DFT results

At the ωB97M-V//ωB97X-D3(BJ) level, gaseous Ta(NEt2) (name: (diethylamido)tantalum) (remark: not a one-electron transition, so may not be a spectrum's first strong band) shows a Ta 6s share of the orbital emptied by vertical ionization of 81 %, a Ta 5d share of the orbital emptied by vertical ionization of 15 % and a root-mean-square radius of the orbital emptied by vertical ionization of 1.9 Å.